Mg3Ga2O6 (space group R3m) | DFT-r2SCAN (remark: without LO-TO splitting) | ω$_{max}$(Γ) 706 cm^-1
CN$_3$Zr$_4$ (space group #221) | DFT-PBEsol (remark: without LO-TO splitting) | ω$_{max}$(Γ) 543 cm^-1
Sc-Nb-Zn compound Sc$_2$NbZn (space group #123), -2.4% isotropic strain within the (100) plane | PET-OMat-S (machine-learned potential) (remark: without LO-TO splitting) | ω$_{max}$(Γ) 236 cm^-1
VMoC2 (space group R3m) | DFT-PBEsol (remark: without LO-TO splitting) | ω$_{max}$(Γ) 747 cm^-1